Within r2SCAN, Pt8Rh2Mg (C2/m, no. 12) is found to have a magnetic moment of 0.14 μB/atom.